Simulation summary

## cubic antiperovskite Mn3AgN(111) slab, outermost layer a half-occupied layer of N, subsurface Mn3Ag
r²SCAN results
surface energy: 1.78 J/m²

## Pd3P2S8 (space group P-3m1), Pd vacancy (V_Pd) diffusion, ion charge: 2, path: the easiest
r²SCAN+rVV10 on a learned potential's paths results
migration barrier: 1.47 eV

## monoclinic HfO2 (space group P2_1/c), Hf-site Y
HSE06 results
remark: the host may rearrange around Y_Hf(+1)
transition level above valence band (+1/0): 0.25 eV
transition level below conduction band (+1/0): 5.44 eV

## double perovskite Sr2CuTeO6
r²SCAN results
computed least direct gap: 1.32 eV
computed band gap with spin-orbit coupling: 1.15 eV

## monoclinic wolframite-type CuWO4 (space group P2/c), neutral Cu vacancy, μ_Cu at the Cu-rich limit
r²SCAN results
defect formation energy: 3.33 eV

## goethite (FeO(OH)) (space group Pnma), (001) slab, outermost layer H, subsurface a half-occupied layer of O, a half-occupied layer of O and Fe
r²SCAN+U results
filled surface states above valence top: 1.53 eV
empty surface states below conduction bottom: 0.16 eV
tensile surface stress averaged over directions: 0.0 N/m

## Mn6Ni16P7 (space group Fm-3m), neutral P vacancy, lattice site 24d, (x, y, z) = (0, 0.25, 0.25), μ_P at the P-rich limit
r²SCAN results
defect formation energy: 3.30 eV

## Fe5O7(101) slab (space group C2/m), outermost layer O, subsurface O, O and Fe
r²SCAN results
work function: 5.16 eV

## Cu2BeSiS4 (space group I-42m), Cu vacancy
HSE06 results
transition level above valence band (0/-1): 0.15 eV
transition level below conduction band (0/-1): 2.56 eV

## monoclinic AgSbS2 (space group C2/c)
r²SCAN results
energy above hull: 0.0 meV/atom
cohesive energy: 3.09 eV/atom
density: 5.02 g/cm³
formation energy with spin-orbit coupling: -0.257 eV/atom
measured: density = 5.2 g/cm³ (miargyrite); AgSbS2 (phase not stated): formation enthalpy = -103 kJ/mol (298 K, EMF)

## Y3Mg3Ir2Pt (space group P-62m), (10-10) surface, ending in Y over Ir
r²SCAN results
surface energy: 1.27 J/m²

## SnSe5(100) slab (space group C2/m), outermost layer 2 Se, subsurface SnSe, from the bulk band edges
HSE06 results
electron affinity: 5.26 eV